DFT results

DFT-r2SCAN gives rhombohedral GeInSbSe4 [No. 160] (remark: doubtful: it includes the strain energy of another functional's geometry) an E_form of -0.19 eV per atom.

DFT-r2SCAN gives trigonal Al2Cu9Ru [No. 164] an E_form of -0.02 eV per atom.

PBE+D3 predicts that monoclinic In5As3Sb2 [No. 5] (remark: doubtful: it includes the strain energy of another functional's geometry) has an E_form of -0.19 eV per atom.

PET-OMAD-S (machine-learned potential) predicts that tetragonal SnAu2MgS4 [No. 82] has an E_form of -0.41 eV per atom.

rVV10 gives W7Mo [P-4m2] an E_form of 0.09 eV per atom.

r2SCAN+rVV10 gives cubic LaRbCs2Cl6 [No. 225] (remark: doubtful: it includes the strain energy of another functional's geometry) an E_form of -2.48 eV per atom.

RPBE gives tetragonal SnMgO2 [No. 129] (remark: doubtful: it includes the strain energy of another functional's geometry) an E_form of -1.63 eV per atom.

revTPSS gives trigonal GeSi5 [No. 156] an E_form of 0.01 eV per atom.

SevenNet-l3i5 (machine-learned potential) gives orthorhombic Ni7Pd2Fe2Mn [No. 25] an E_form of -0.06 eV per atom.

DFT-PBE predicts that hexagonal FeZrP [No. 189] has an E_form of -1.04 eV per atom.

r2SCAN+rVV10+SOC gives hexagonal ZnPbS2 [No. 187] an E_form of -0.56 eV per atom.

optB88-vdW gives orthorhombic NbHf3N4 [No. 65] (remark: doubtful: it includes the strain energy of another functional's geometry) an E_form of -1.84 eV per atom.

DFT-PBE gives hexagonal Sn3Ge3N8 [No. 174] (remark: doubtful: it includes the strain energy of another functional's geometry) an E_form of 0.32 eV per atom.

DFT-PBE gives orthorhombic TiHfGe2 [No. 65] an E_form of -0.45 eV per atom.

DFT-PBE predicts that monoclinic SnMg2GeN4 [No. 7] (remark: doubtful: it includes the strain energy of another functional's geometry) has an E_form of -0.43 eV per atom.

DFT-PBE gives TlRbPb2I6 [P4/mmm] (remark: doubtful: it includes the strain energy of another functional's geometry) an E_form of -0.85 eV per atom.

PBE+D3 gives rhombohedral magnesium metastannate [No. 155] (remark: doubtful: it includes the strain energy of another functional's geometry) an E_form of -2.01 eV per atom.

DFT-PBEsol predicts that HNiO2 [C2/m] has an E_form of -0.97 eV per atom. In experiments on HNiO2 (phase not stated), the formation enthalpy is -391.2 kJ/mol, or -1.014 eV/atom (298 K).

PET-OMAD-S (machine-learned potential) predicts that orthorhombic Al2In4N3As3 [No. 25] has an E_form of -0.15 eV per atom.

DFT-PBE gives tetragonal Sn13Ni4Tb7 [No. 83] an E_form of -0.57 eV per atom.

DFT-PBEsol gives monoclinic Zr2PbBaO6 [No. 8] an E_form of -2.99 eV per atom.

DFT-PBE gives trigonal Sn3Co7Au2 [No. 156] (remark: doubtful: it includes the strain energy of another functional's geometry) an E_form of 0.16 eV per atom.

optB86b-vdW gives tetragonal Ru2SrBaO6 [No. 123] (remark: doubtful: it includes the strain energy of another functional's geometry) an E_form of -2.01 eV per atom.

WC predicts that orthorhombic AlGa3AsP2Sb [No. 38] (remark: doubtful: it includes the strain energy of another functional's geometry) has an E_form of -0.32 eV per atom.

DFT-PBEsol gives orthorhombic WZrHf2Si4 [No. 25] an E_form of -0.40 eV per atom.

DFT (LDA) predicts that trigonal GaB2Al3N6 [No. 157] (remark: doubtful: it includes the strain energy of another functional's geometry) has an E_form of -1.36 eV per atom.

PET-OMat-S (machine-learned potential) gives tetragonal Ga2Zr3 [No. 127] an E_form of -0.55 eV per atom.

DFT-PBEsol gives tetragonal Al3SbAs2 [No. 119] an E_form of -0.31 eV per atom.

DFT-PBE gives tetragonal Sn2RbCsCl6 [No. 123] (remark: doubtful: it includes the strain energy of another functional's geometry) an E_form of -1.46 eV per atom.

PET-MAD-S 1.6 (machine-learned potential) gives zinc-blende SiGe an E_form of 0.01 eV per atom.

RPBE gives trigonal AlSc5N6 [No. 157] (remark: doubtful: it includes the strain energy of another functional's geometry) an E_form of -1.51 eV per atom.

DFT-PBE predicts that monoclinic CrPbSi [No. 5] (remark: doubtful: it includes the strain energy of another functional's geometry) has an E_form of 0.36 eV per atom.